[r²SCAN] MnNi₈Al₂ (C2/m): electrons per atom (filled shells, Mn 3d) = 5.6, band centre from the Fermi level (filled shells, Mn 3d) = -2.79 eV, electrons per atom (filled shells, Ni 3d) = 8.9, band centre from the Fermi level (filled shells, Ni 3d) = -2.12 eV, electrons per atom (filled shells, Al 3p) = 2.5, band centre from the Fermi level (filled shells, Al 3p) = -4.37 eV
[r2SCAN+U+rVV10] Mn2Sb3O5I3 (P-1): electrons per atom (filled shells, O 2p) = 5.1, band centre from the valence band top (filled shells, O 2p) = -4.28 eV, electrons per atom (filled shells, I 5p) = 5.5, band centre from the valence band top (filled shells, I 5p) = -1.65 eV
[r²SCAN] CsLuMo₂O₈ (P3̄m1): electrons per atom (filled shells, Cs 5p) = 6.0, band centre from the valence band top (filled shells, Cs 5p) = -5.39 eV, electrons per atom (filled shells, Lu 5d) = 1.1, band centre from the valence band top (filled shells, Lu 5d) = -2.42 eV, electrons per atom (filled shells, Lu 4f) = 14, band centre from the valence band top (filled shells, Lu 4f) = -1.03 eV
[r²SCAN] ZrMoGa (Imma): electrons per atom (filled shells, Ga 4p) = 2.3, band centre from the Fermi level (filled shells, Ga 4p) = -3.03 eV
[r2SCAN+rVV10] C₇H₉NO₃ (P2₁2₁2₁): electrons per atom (filled shells, C 2p) = 2.8, band centre from the valence band top (filled shells, C 2p) = -4.64 eV, electrons per atom (filled shells, H 1s) = 0.7, band centre from the valence band top (filled shells, H 1s) = -5.06 eV, electrons per atom (filled shells, O 2p) = 4.4, band centre from the valence band top (filled shells, O 2p) = -3.50 eV
[r²SCAN] LuAgSn (P6̄2m): electrons per atom (filled shells, Sn 5s) = 1.3, band centre from the Fermi level (filled shells, Sn 5s) = -8.15 eV, electrons per atom (filled shells, Sn 5p) = 3.3, band centre from the Fermi level (filled shells, Sn 5p) = -2.85 eV
[r2SCAN+U+rVV10] CsKCoCl4 (P21/m): electrons per atom (filled shells, Cs 5p) = 6.0, band centre from the valence band top (filled shells, Cs 5p) = -6.41 eV, electrons per atom (filled shells, K 3p) = 6.0, band centre from the valence band top (filled shells, K 3p) = -11.82 eV, electrons per atom (filled shells, Co 3d) = 7.2, band centre from the valence band top (filled shells, Co 3d) = -2.69 eV
[r²SCAN] LaAuSi (P6₃/mmc): electrons per atom (filled shells, Si 3p) = 3.2, band centre from the Fermi level (filled shells, Si 3p) = -2.45 eV
[r²SCAN] potassium difluoroiodate (Pca2₁): electrons per atom (filled shells, K 3p) = 6.0, band centre from the valence band top (filled shells, K 3p) = -10.63 eV, electrons per atom (filled shells, I 5p) = 2.1, band centre from the valence band top (filled shells, I 5p) = -4.81 eV, electrons per atom (filled shells, O 2p) = 4.9, band centre from the valence band top (filled shells, O 2p) = -1.67 eV
[r²SCAN] Ti₆MoAl₃ (P2₁/m): electrons per atom (filled shells, Ti 3d) = 2.9, band centre from the Fermi level (filled shells, Ti 3d) = -1.42 eV, electrons per atom (filled shells, Mo 4d) = 5.5, band centre from the Fermi level (filled shells, Mo 4d) = -1.79 eV, electrons per atom (filled shells, Al 3p) = 2.5, band centre from the Fermi level (filled shells, Al 3p) = -2.59 eV
[r²SCAN] Ni₉In₂Sn (P4/mmm): electrons per atom (filled shells, Ni 3d) = 8.9, band centre from the Fermi level (filled shells, Ni 3d) = -1.77 eV, electrons per atom (filled shells, In 5s) = 1.3, band centre from the Fermi level (filled shells, In 5s) = -6.64 eV, electrons per atom (filled shells, In 5p) = 2.5, band centre from the Fermi level (filled shells, In 5p) = -4.06 eV
[r²SCAN] RbBaRhH₆ (F4̄3m): electrons per atom (filled shells, Rb 4p) = 6.0, band centre from the valence band top (filled shells, Rb 4p) = -9.28 eV, electrons per atom (filled shells, Ba 5p) = 6.0, band centre from the valence band top (filled shells, Ba 5p) = -11.62 eV, electrons per atom (filled shells, Rh 4d) = 8.3, band centre from the valence band top (filled shells, Rh 4d) = -0.91 eV
[r²SCAN] Sc₅Rh₆In (Cmmm): electrons per atom (filled shells, In 5p) = 2.3, band centre from the Fermi level (filled shells, In 5p) = -3.51 eV
[r²SCAN] PtGaCrO6 (P42nm): electrons per atom (filled shells, Cr 3d) = 3.9, band centre from the Fermi level (filled shells, Cr 3d) = -3.40 eV, electrons per atom (filled shells, O 2p) = 4.8, band centre from the Fermi level (filled shells, O 2p) = -3.80 eV
[r2SCAN+rVV10] CeSe₂S (P2₁/m): electrons per atom (filled shells, Ce 5d) = 2.2, electrons per atom (filled shells, Ce 4f) = 1.0, band centre from the valence band top (filled shells, Ce 4f) = -0.91 eV, electrons per atom (filled shells, Se 4p) = 4.1, band centre from the valence band top (filled shells, Se 4p) = -2.17 eV, electrons per atom (filled shells, S 3p) = 4.5
[r²SCAN] RbK3Cd2Sn2 (Pm): electrons per atom (filled shells, Rb 4p) = 6.0, band centre from the valence band top (filled shells, Rb 4p) = -12.53 eV, electrons per atom (filled shells, K 3p) = 6.0, band centre from the valence band top (filled shells, K 3p) = -15.39 eV, electrons per atom (filled shells, Cd 4d) = 10, band centre from the valence band top (filled shells, Cd 4d) = -8.99 eV